When the reaction O-H* + Ru(EtCp)2 → O-Ru(EtCp)* + EtCpH (Ru(EtCp)2 = bis(ethylcyclopentadienyl)ruthenium) at a full inhibitor layer of (dimethylamino)trimethylsilane (bound by SiMe3(NMe2) + H* → SiC3H9* + C2H7N; 2.8 per nm²) on amorphous SiO2 with 4.1×10¹⁴ OH/cm² (1.45 nm² supercell, gas pressure 10 Pa) is calculated with transition-state theory on ωB97M-V//r2SCAN+rVV10 (remark: not checked against measurements; a higher saddle may lie on the way; an unconfirmed saddle; one patch of a glass that a learned potential made; the slab has a lower form; with estimated vibrations), the Arrhenius Ea of the reaction from the adsorbed state at 250 °C is 4.27 eV, the log10 of the forward rate constant from the adsorbed state (s⁻¹) at 250 °C is -30.1, the log10(k_rev/s⁻¹) at 250 °C is 5.2 and the log10 of the reaction probability per impingement at T = 250 °C is -41.9. We ran transition-state theory on rev-vdW-DF2//r2SCAN+rVV10 on the reaction Ru(EtCp)2 → C14H17Ru* + H* (by C-H scission; Ru(EtCp)2 = bis(ethylcyclopentadienyl)ruthenium) at a full inhibitor layer of 1,3-dimethylimidazol-2-ylidene (bound by IMe → C5H7N2* + ½ H2; 3.8 per nm²), less one molecule per cell, on bare Ru(0001) surface (1.57 nm² supercell, gas pressure 10 Pa) (remark: not checked against measurements; with estimated vibrations) and found that its Arrhenius Ea of the reaction from the adsorbed state at 250 °C is 0.88 eV, its log10 of the forward rate constant from the adsorbed state (s⁻¹) at 250 °C is 4.3, its log10(k_rev/s⁻¹) at 250 °C is 8.1 and its log10 of the reaction probability per impingement at T = 250 °C is -6.8. We ran transition-state theory on rev-vdW-DF2//r2SCAN+rVV10 on the reaction [C4H10N]* + MoCl5 → Cl* + [C4H10N]MoCl4 at a full inhibitor layer of butylamine (bound by BuNH2 → C4H10N* + ½ H2; 5.6 per nm²) on bare TiN(100) surface (1.78 nm² supercell, gas pressure 10 Pa) (remark: not checked against measurements; from a constrained structure, not a true saddle; the adsorbed precursor is ionized, so this holds only at about one per cell; the top may be a constrained point on the way into the layer; with estimated vibrations) and found that its Arrhenius Ea of the reaction from the adsorbed state at 400 °C is 1.02 eV and its log10 of the forward rate constant from the adsorbed state (s⁻¹) at 400 °C is 4.5. We ran transition-state theory on rev-vdW-DF2//r2SCAN+rVV10 on the reaction O-H* + HfI4 → O-HfI3* + HI at a full inhibitor layer of trimethoxy(propyl)silane (bound by Si(nPr)(OMe)3 + H* → SiC5H13O2* + CH4O; 2.5 per nm²), less one molecule per cell, on amorphous HfO2 with 6.7 OH per nm² (1.19 nm² cell, gas at 10 Pa) (remark: not checked against measurements; from a constrained structure, not a true saddle; one patch of a glass that a learned potential made; the constraint may raise the top; the true top may be higher; with estimated vibrations) and found that its Arrhenius Ea of the reaction from the adsorbed state at 250 °C is 1.04 eV, its log10 of the forward rate constant from the adsorbed state (s⁻¹) at 250 °C is 3.1 and its log10 of the reaction probability per impingement at T = 250 °C is -4.4. We ran transition-state theory on HSE06-D3(BJ)//r2SCAN+rVV10 on the reaction N-H* + HBpin → N-B(pin)* + H2 (HBpin = pinacolborane) on a-Si3N4 slab terminated by NH2 (4.3 nm⁻²) and NH (4.3 nm⁻²) (1.16 nm² supercell, gas pressure 10 Pa) (remark: r2SCAN+rVV10 missed its lab check on sticking probabilities; its edge-sharing tetrahedra may be unusually reactive; one patch of a glass that a learned potential made; the slab has a lower form) and found that its Arrhenius Ea of the reaction from the adsorbed state at 250 °C is 0.90 eV, its log10 of the forward rate constant from the adsorbed state (s⁻¹) at 250 °C is 3.7, its log10(k_rev/s⁻¹) at 250 °C is -3.1 and its log10 of the reaction probability per impingement at T = 250 °C is -5.9. When the reaction [C5H9O2]* + MoO2Cl2 → Cl* + [C5H9O2]MoO2Cl* at a full inhibitor layer of pivalic acid (bound by tBuCOOH + OH* → C5H9O2* + H2O; 3.6 per nm²) on amorphous Al2O3 with 7.2 OH per nm² (1.11 nm² cell, gas at 10 Pa) is calculated with transition-state theory on HSE06-D3(BJ)//r2SCAN+rVV10 (remark: not checked against measurements; a higher saddle may lie on the way; an unconfirmed saddle; one patch of a glass that a learned potential made; the slab has a lower form; with estimated vibrations), the Arrhenius Ea of the reaction from the adsorbed state at 400 °C is 2.27 eV, the log10 of the forward rate constant from the adsorbed state (s⁻¹) at 400 °C is -4.6, the log10(k_rev/s⁻¹) at 400 °C is 4.8 and the log10(forward TOF / s⁻¹) at 400 °C, without the back reaction is -15.1. When the reaction Hf(NEtMe)4 → C12H31HfN4* + H* (by C-H scission; Hf(NEtMe)4 = tetrakis(ethylmethylamido)hafnium) at a full inhibitor layer of pyridine (bound by pyridine → C5H4N* + ½ H2; 4.7 per nm²) on bare W(110) surface (1.48 nm² supercell, gas pressure 10 Pa) is calculated with transition-state theory on rev-vdW-DF2//r2SCAN+rVV10 (remark: not checked against measurements; an unconfirmed saddle; the inhibitors move aside, over an unknown barrier; with estimated vibrations), the Arrhenius Ea of the reaction from the adsorbed state at 250 °C is 1.99 eV, the log10 of the forward rate constant from the adsorbed state (s⁻¹) at 250 °C is -9.7, the log10(k_rev/s⁻¹) at 250 °C is 4.9 and the log10 of the reaction probability per impingement at T = 250 °C is -25.3. We ran transition-state theory on optB88-vdW//r2SCAN+rVV10 on the reaction Mo(PhEt)2 → C16H19Mo* + H* (by C-H scission; Mo(PhEt)2 = bis(ethylbenzene)molybdenum) at a full inhibitor layer of ethanol (bound by EtOH → C2H5O* + ½ H2; 5.9 per nm²) on bare Mo(110) surface (1.54 nm² supercell, gas pressure 10 Pa) (remark: not checked against measurements; an unconfirmed saddle; with estimated vibrations) and found that its Arrhenius Ea of the reaction from the adsorbed state at 250 °C is 1.02 eV, its log10 of the forward rate constant from the adsorbed state (s⁻¹) at 250 °C is 2.7, its log10(k_rev/s⁻¹) at 250 °C is 3.4 and its log10 of the reaction probability per impingement at T = 250 °C is -10.6. When the reaction MoO2Br2 → MoOBr2(H)* + O* (in which its Mo-O bond parts, with what it took from the surface in brackets) on Si(100)-(2×1), with one H on each dimer atom (1.18 nm² cell, gas at 10 Pa) is calculated with transition-state theory on HSE06-D3(BJ)//r2SCAN+rVV10 (remark: r2SCAN+rVV10 missed its lab check on sticking probabilities), the Arrhenius Ea of the reaction from the adsorbed state at 250 °C is 0.93 eV, the log10 of the forward rate constant from the adsorbed state (s⁻¹) at 250 °C is 2.9, the log10(k_rev/s⁻¹) at 250 °C is -7.6 and the log10 of the reaction probability per impingement at T = 250 °C is -8.2. When the reaction Si(nBu)(OH)3 → C4H11O3Si* + H* (by O-H scission; Si(nBu)(OH)3 = butyltrihydroxysilane) on bare Cu(111) surface (0.88 nm² supercell, gas pressure 10 Pa) is calculated with transition-state theory on r2SCAN+rVV10 (remark: this method missed its lab check on sticking probabilities; crowded by its periodic images), the Arrhenius Ea of the reaction from the adsorbed state at 250 °C is 0.74 eV, the log10 of the first-order pre-exponential factor for reaction of the adsorbed species in s⁻¹ at 250 °C is 12.4, the log10 of the forward rate constant from the adsorbed state (s⁻¹) at 250 °C is 5.3, the log10(k_rev/s⁻¹) at 250 °C is 1.4 and the log10 of the reaction probability per impingement at T = 250 °C is -2.6. We ran transition-state theory on optB88-vdW//r2SCAN+rVV10 on the reaction O-H* + MoOCl4 → O-MoOCl3* + HCl on amorphous WO3, OH coverage 4.1 nm⁻² (native WOx model) (1.46 nm² supercell, gas pressure 10 Pa) (remark: r2SCAN+rVV10 missed its lab check on sticking probabilities; a lower path may exist; one patch of a glass that a learned potential made; the saddle may be that of another motion) and found that its Arrhenius Ea of the reaction from the adsorbed state at 250 °C is 0.73 eV, its log10 of the forward rate constant from the adsorbed state (s⁻¹) at 250 °C is 6.2, its log10(k_rev/s⁻¹) at 250 °C is 8.1 and its log10 of the reaction probability per impingement at T = 250 °C is -2.1. When the reaction [C4H9O3P]H* + MoO2Cl2 → [C4H9O3P]MoO2Cl* + HCl at a full inhibitor layer of butylphosphonic acid (bound by BuPO3H2 + OH* → PC4H10O3* + H2O; 3.4 per nm²) on amorphous TiO2 with 4.1×10¹⁴ OH/cm² (1.46 nm² supercell, gas pressure 10 Pa) is calculated with transition-state theory on rev-vdW-DF2//r2SCAN+rVV10 (remark: not checked against measurements; from a constrained structure, not a true saddle; one patch of a glass that a learned potential made; the products lie above the transition state; with estimated vibrations), the Arrhenius Ea of the reaction from the adsorbed state at 400 °C is 0.35 eV, the log10 of the forward rate constant from the adsorbed state (s⁻¹) at 400 °C is 10.6 and the log10 of the reaction probability per impingement at T = 400 °C is -5.3. When the reaction [C4H9O3P]H* + Hf(NMe2)4 → [C4H9O3P]Hf(NMe2)3* + HNMe2 (Hf(NMe2)4 = tetrakis(dimethylamido)hafnium) at a full inhibitor layer of butylphosphonic acid (bound by BuPO3H2 → PC4H10O3* + H*; 3.8 per nm²), less one molecule per cell, on clean C54-TiSi2(001) (1.57 nm² supercell, gas pressure 10 Pa) is calculated with transition-state theory on optB88-vdW//r2SCAN+rVV10 (remark: not checked against measurements; from a constrained structure, not a true saddle; the slab has a lower form; the true top may be higher; with estimated vibrations), the Arrhenius Ea of the reaction from the adsorbed state at 250 °C is 0.32 eV, the log10 of the forward rate constant from the adsorbed state (s⁻¹) at 250 °C is 5.0 and the log10 of the reaction probability per impingement at T = 250 °C is -4.1.